FrNa$_2$Bi (Pmmn, orthorhombic) was studied in r2SCAN meta-GGA (remark: doubtful), where its lattice constant b equals 7.755 Å and its lattice constant c equals 7.924 Å. S substituting for I (site 2 of 3) in Ti2BrI5 (Amm2) (1 in 20) was studied in r²SCAN+D3(BJ) (remark: doubtful), where its lattice constant b equals 12.38 Å, its lattice constant c equals 7.008 Å and its mean distance from the doped site to its 2 nearest neighbours equals 2.279 Å. A Bi atom occupying a Te lattice site (Bi$_\text{Te}$) (site 1 of 4) in a sheet of Sb$_2$STe$_2$ (1 in 8) was studied in r2SCAN meta-GGA (remark: doubtful), where its lattice constant b equals 7.199 Å and its change in area per atom equals -2.296 %. Within GGA-PBEsol, Na$_2$LaTcN$_4$ (C2, monoclinic) (remark: doubtful) is found to have a lattice constant b of 9.525 Å.